* fluorinated m-HfO2 (001) bearing 7.6 bridge-bonded F per nm², recoil ejection of HfF2 from the surface, single trajectory, E_recoil = 15.49 eV, HfF2 with its bridging ligands kicked collectively along the outward normal, 4 Hf–O + 2 F–Hf bonds to the surface, Hf depth 1.13 Å below the top atom, cell area 1.06 nm², 0 K, leaving fragment = kicked atoms + ligands still attached − any lost: r2SCAN molecular dynamics (remark: may be off, as the trajectory didn't conserve energy well) rise of the departing fragment (at 171.31 fs) 3.53 Å, rise of the departing fragment (at 219.21 fs) 4.01 Å, rise of the departing fragment (at 284.89 fs) 4.51 Å